Compound & Space group & Case & Functional & Remark & Result \\
\hline
(010)-oriented BiSnSe3 surface & No. 11 & 8.1 Å thick film & r²SCAN+D3(BJ)+SOC & - & VBM depth below vacuum 5.16 eV \\
(100)-oriented Cu2MnMgS4 surface & No. 121 & 13.3 Å thick film & r²SCAN+rVV10 & - & magnetization M 0.48 μB per atom \\
CaNi3Si2 & P6/mmm & Zn substituting for Si, 1 in 12 & PET-OMat-S (machine-learned potential) & - & ΔE_sub 0.81 eV \\
FePt3Ga & C2/c & (001) surface, 6.6 Å film & DFT (PBEsol) & doubtful & spin polarization near E_F -28.16 % \\
Pd4ScLa2Sb3 & No. 115 & Ag_{Pd} defect (site 2 of 3), 6.25% Ag doping & HSE06 hybrid DFT & - & D(E) averaged from about 0.4 eV below to about 0.4 eV above E_F 0.365 states/eV per atom \\
LaRhIn2 & Cmcm & (001) surface, 15.8 Å film & r²SCAN+SOC & - & D(E) averaged from about 0.2 eV below to about 0.2 eV above E_F 0.522 states/eV per atom \\
(10-10)-oriented CoKCl3 surface & No. 194 & 11.8 Å thick film & r2SCAN meta-GGA & - & highest spin magnetic moment among all atomic sites 2.626 μB \\
Ge2Bi2Te5 & No. 160 & Al_{Ge} defect (site 2 of 2), 1 out of 8 & r²SCAN+rVV10 & - & length of lattice vector a 4.254 Å; cell parameter along the c axis 54.19 Å; average bond length at the dopant site (3 nearest neighbors) 2.776 Å; change in average atomic volume -0.649 % \\